Simulation summary

PET-OMat-S+D3(BJ) (machine-learned potential) predicts that InB3N4 (space group Imm2) has a formation energy of -0.15 eV/atom.